Calculated properties

HSE06 ΔSCF on r²SCAN+rVV10 geometries predicts that a surface O atom (bonded to 2 Si, and to Al of the adsorbate; 0.8 Å below the adsorbate-free surface's top heavy atom) beside reacted AlCl3 (split into AlCl2 (on O) and Cl (on Si)) on dehydrated a-SiO2 (strained, exposed Si sites, 1.4 free OH nm⁻²) (adsorption density 0.69 nm⁻²) (remark: its lab check passed, but had no case like this; one small patch, and a learned potential made the glass; the surface is metastable, as it has a lower form; other products may be lower) has an O 1s BE (vs. E_vac of the adsorbate-free surface, one-point calibration to experiment) of 539.21 eV and an oxygen 1s core-electron binding energy shift (ΔCEBE) from the same level in the substrate of 1.05 eV.